Computed values

trigonal Sc2Mg4N (P-3m1) | DFT (r2SCAN) | formation energy -0.6 eV/atom
triclinic Rb4SnO4 (P-1) | DFT (r2SCAN) | formation energy -1.6 eV/atom
rhombohedral NaAl3 (R-3m) | DFT (r2SCAN) | formation energy 0.0 eV/atom
tetragonal HfTiPt4Zn2 (P4/mmm) | DFT (r2SCAN) | formation energy -0.9 eV/atom
monoclinic Na2AgCu3O6 (C2/m) | r2SCAN+U | formation energy -0.9 eV/atom
Fe2VGe (Fm-3m) | DFT (r2SCAN) | formation energy -0.1 eV/atom
orthorhombic W4Al3B4 (Immm) | r2SCAN+rVV10 | formation energy -0.2 eV/atom
trigonal GaSe (P-3m1) | HSE06+D3 | formation energy -0.7 eV/atom [expt.: GaSe (phase not stated): formation enthalpy -146.4 kJ/mol (298 K)]